Simulation summary

a learned potential, in random cells that it relaxed and DFT didn't predicts that NaFeIr2O8 (P2/c) (pair: Fe Na) has a chemical ordering energy from an ML potential on its own optimized structures, without DFT reoptimization of 31 meV atom⁻¹.
a learned potential, in random cells that it relaxed and DFT didn't predicts that LaZnSn (P-6m2) (pair: Sn Zn) has a chemical ordering energy from an ML potential on its own optimized structures, without DFT reoptimization of 95 meV atom⁻¹.
a learned potential, in random cells that it relaxed and DFT didn't predicts that Tl2Pb2Te3 (I-4) (pair: Pb Tl) has a chemical ordering energy from an ML potential on its own optimized structures, without DFT reoptimization of 8 meV atom⁻¹.
a learned potential, in random cells that it relaxed and DFT didn't gives Na<sub>2</sub>MgZnP<sub>2</sub> (P-4m2) (pair: Mg Zn) a chemical ordering energy from an ML potential on its own optimized structures, without DFT reoptimization of 9 meV atom⁻¹.